Computed values

We ran PBEsol on HSE06 geometries on B on Si's site next to Cl on C's site in 4H-SiC in P63mc (4H polytype, charge -1, spin 1/2, on the hexagonal site of C and the quasi-cubic site of Si, about C1 symmetry, nucleus: Si with 4 C at 1.88 to 1.89 Å, 2.68 Å from the atom with the most spin) (remark: rough, as it's sensitive to the k-mesh; the isotropic part lacks core polarization) and found that its A_iso(²⁹Si) is -38.4 MHz and its anisotropic ²⁹Si hyperfine constant b (A∥ = a + 2b) is -1.47 MHz.